According to PBEsol, the (11-20) facet of trigonal TiSiC2 (space group P3m1, #156) (9.7 Å slab) has an electron affinity χ of 3.36 eV. According to PW91, the (10-10) facet of rhombohedral MoTiC2 (space group R-3m, #166) (5.3 Å slab) has a WF of 4.21 eV. According to PBE, a vanadium atom occupying a W lattice site in D019 Co3W (site fraction 1/6) has a substitution energy E_sub of -0.38 eV. At the HSE06@PBE level, trigonal CdMgTe2 (space group P3m1, #156) shows a theoretical smallest direct gap of 2.100 eV.